Computed values

r²SCAN+U gives NpHgRb2Br6 (space group R3) a nearest neighbours (Np–Br) of 2.78 Å, a nearest neighbours (Rb–Br) of 3.46 Å and a nearest neighbours (Hg–Br) of 3.69 Å.